Simulation summary

formula & space group & method & orientationally averaged effective hole mass (harmonic average) [m₀] \\
\hline
Sn3Ge3Se2Te4 & Cm, monoclinic & r2SCAN+rVV10 & 0.267 \\